First-principles data

We ran r²SCAN+rVV10 on an F atom (bonded to C, and to Ti of the surface; one of 2 alike) of intact adsorbed hexafluorobutadiene on bare, unpassivated (101) surface of the anatase polymorph of TiO$_2$ (coverage 0.86 per nm²) (remark: at best metastable, as a reacted form is lower) and found that its bond distance R(F–C) is 1.38 angstrom, its length of the F-Ti bond to the substrate is 2.40 angstrom and its height z (z = 0 at the top heavy atom of the adsorbate-free surface) is 1.4 angstrom. When the zinc-vacancy pair ($\mathrm{Zn_{Cu}}$–$\mathrm{V_{Cu}}$) in cubic Cu$_2$O (space group Pn$\bar{3}$m) (charge 0, atom: Zn with 4 O at 2.02 Å, part of the defect) is calculated with r²SCAN ΔSCF (remark: such values missed their lab check, which had only other elements; less sure, as charge may have moved towards the hole), the Zn 2p BE shift referenced to the zinc-on-copper defect with charge +1 is -1.16 eV and the Zn 2p XPS shift due to final-state effects (referenced to zinc substituting for copper in the +1 charge state) is 0.90 eV. When the ligand transfer F* + AlCl(CH3)2 → Cl* + AlF(CH3)2, which hands Cl to a top Zr atom (originally bonded to 5 F and 3 O; already with 1 Cl in place of as many F) on fluorine-terminated m-ZrO$_2$($\bar{1}$11) with a F surface density of 18.0 nm⁻² (1.33 nm² cell) is calculated with rev-vdW-DF2//r²SCAN+rVV10 (remark: not checked against measurements; the ligand ends on another atom; the starting surface has a lower form; the surface is metastable, as it has a lower form), the reaction energy from the strongest-bound state located to the separated products is 1.62 eV. We ran r²SCAN on Zn$_{0.67}$Mg$_{0.33}$O:Se (wurtzite, 4.17% of anion sites substituted) (stress-free, one quasi-random Zn32Mg16O46Se2 cell) (remark: not checked against measurements) and found that its c-axis longitudinal acoustic velocity with piezoelectric stiffening is 6.64 km s⁻¹. We ran HISS on interstitial nickel ($\mathrm{Ni_{i}}$) in alpha-Al$_2$O$_3$ (space group R$\bar{3}$c) (net spin 1 μB at charge +1 and 0 μB at charge 0) (remark: such values missed their lab check) and found that its vertical transition energy for radiative electron capture, initial charge state +1 is 0.20 eV, its E$_{opt}$ (vertical), electron photoionization to the conduction band from charge 0 is 4.74 eV, its vertical emission energy for radiative hole capture at charge state 0 is 4.71 eV and its vertical photoionisation energy for hole release from charge state +1 is 9.25 eV. We ran r²SCAN+rVV10 on the band of the O-H stretch of weakly hydrogen-bonded OH bonded to Si (3 modes per cell) at the reacting site after the step O-H* + HfCl4 → O-HfCl3* + HCl on OH/4H-SiC(0001) (1 ML, Si on-top sites) (1.0 nm² cell) (remark: not checked against measurements; an idealized termination; the product may have lower forms) and found that its IR band intensity per simulation cell (electric field along the surface normal) is 32 km/mol. When one H atom on free-standing monolayer 1H-MoS2 with one S vacancy in the upper face is calculated with RPBE-D3(0) on r²SCAN+rVV10 geometries (remark: barely checked against measurements), the binding energy at the most stable site (relative to the free atom, positive if bound) is 2.50 eV, the energy relative to ½ H$_2$, at its deepest site is -0.22 eV and the deepest-site energy referenced to an adatom on the defect-free sheet is -1.82 eV. When Ta solute atom in the Σ7 (321)/[$\bar{1}$11] symmetric tilt GB in face-centred cubic Ir (substituting for Ir 1.4 Å from the boundary plane, one solute atom per 0.83 nm²) is calculated with r²SCAN (remark: this method missed its lab check), the solute binding energy relative to a substitutional site in bulk Ir, negative if bound is 0.37 eV. When the reaction N-AlH2(NMe3)* + NH3 → N-AlH(NH2)(NMe3)* + H2 (co-reactant's ligand exchange; following N-H* + AlH3(NMe3) → N-AlH2(NMe3)* + H2; the grafted Al is bonded to one N and two NH2 of the surface) on AlN(10$\bar{1}$0) with NH$_2$ and H coadsorbed on all surface Al and N sites, respectively (one per site) (0.93 nm² cell) is calculated with RPBE//r²SCAN+rVV10 (remark: not checked against measurements; other bonds change too), the ΔE$_{rxn}$ (separated reactants → separated products) is -0.49 eV and the desorption energy of the gas-phase product is -0.04 eV. When C on O's site in hexagonal La2O3 (space group P-3m1) (net spin 1 μB at charge +3 and 2 μB at charge +2, in a metastable form at charge +2) is calculated with HSE06 (remark: one charge is never the lowest (negative U); a lower electronic state was found; such energies were too low in their lab check), the vertical transition energy for radiative electron capture, initial charge state +3 is 0.10 eV and the E$_{opt}$ (vertical), electron photoionization to the conduction band from charge +2 is 2.33 eV. When an intermediate of the gas-phase ligand exchange Pt(CH2CHCH2)2 + Si2H6 → PtH(CH2CHCH2) + CH2CHCH2SiH2SiH3 (singlet, whose only reacting bonds are the old Pt-C and the new Pt-H) is calculated with ωB97X-D3(BJ), the r_Si–C (bond formed during the reaction) is 3.18 angstrom and the Mayer bond order of the Si–C bond formed in the reaction is 0.03. When $\mathrm{Co_{i}}$ migration in zircon-type HfSiO$_4$ (path: the lowest for long-range travel along one line, charge 0) is calculated with r²SCAN (remark: a rival form or path lies close; the supercell may bias an open shell's anisotropy; not checked against measurements), the migration barrier at a hydrostatic volumetric strain of -1.5% is 0.544 eV, the migration barrier at a hydrostatic volumetric strain of +1.5% is 0.507 eV, the diffusion barrier at -2% equibiaxial strain in the (001) plane is 0.635 eV, the diffusion barrier at +2% equibiaxial strain in the (001) plane is 0.407 eV, the diffusion barrier for the most favourable orientation under uniaxial [100] loading, strain -1% is 0.534 eV and the diffusion barrier for the most favourable orientation under uniaxial [100] loading, strain +1% is 0.484 eV. When a C atom (bonded to N and 3 C; one of 2 alike) of intact adsorbed SiH2(NHtBu)2 on adsorbate-free Ru (0001) facet (coverage 0.63 per nm²) is calculated with r²SCAN ΔSCF on r²SCAN+rVV10 geometries (remark: not checked against measurements; at best metastable, as a reacted form is lower), the core-level C 1s binding-energy shift (relative to C bonded to N and 3 C in gaseous SiH2(NHtBu)2, after adding the adsorbate-free surface's work function) is -0.52 eV, the initial-state part of the C 1s shift (relative to C bonded to N and 3 C in gaseous SiH2(NHtBu)2, after adding the adsorbate-free surface's work function) is 1.12 eV and the final-state (screening) part of the C 1s shift (relative to C bonded to N and 3 C in gaseous SiH2(NHtBu)2, after adding the adsorbate-free surface's work function) is -1.64 eV. We ran r²SCAN+rVV10 on a surface O atom (bonded to H and 2 Hf; 0.1 Å above the adsorbate-free surface's top heavy atom) beside reacted EtCOOH (split into C3H5O2 (on Hf) and H (on O)) on bare monoclinic HfO2(-111) (coverage 0.76 per nm²) (remark: other products may be lower) and found that its bond distance R(O–H) is 0.96 angstrom, its smallest bonded O–Hf distance is 2.16 angstrom and its distance from O to its farthest bonded Hf neighbor is 2.20 angstrom. When an O atom (bonded to 1 Ga and 3 Zn; 2.55 Å from the defect) (the lower in coupling of 2 such) at an O vacancy with one H 2.4 Å away (charge -1; as H on metal; the missing O was bonded to 4 Zn; the metals nearest to the vacant site are Zn at 1.6 Å, Zn at 1.6 Å, Zn at 1.8 Å, Zn at 2.3 Å and Zn at 3.2 Å) in amorphous Ga-Zn-O with Ga:Zn = 1:5 is calculated with HSE06 on r²SCAN geometries (remark: such values missed their lab check; a learned potential made the glass; the structure isn't a minimum in HSE06; it may ionize in a larger cell; metals trap two of the electrons, and in HSE06 such forms are almost never as stable as charge +1), the electric quadrupole coupling constant C_Q of the O-17 nucleus is 2.80 MHz. When a Ga atom (neighbours O at 1.84, 1.85 and 1.92 Å; H at 1.55 Å; nearest metal Ga at 2.99 Å; 1.55 Å from the defect) at an O vacancy holding one H (charge -1; as H on metal; the missing O was bonded to 1 In, 1 Ga and 1 Zn; nearest metals Ga at 1.7 Å, In at 2.2 Å, Zn at 2.4 Å, Zn at 3.1 Å and Zn at 3.2 Å) in amorphous In-Ga-Zn oxide (In:Ga:Zn = 1:1:2) is calculated with r²SCAN (remark: such values missed their lab check; a learned potential made the glass; it may ionize in a larger cell; metals trap two of the electrons, and in HSE06 such forms are almost never as stable as charge +1; the sign means little, as η is near 1), the C_Q(⁷¹Ga) is -20.6 MHz and the η$_Q$ is 0.92.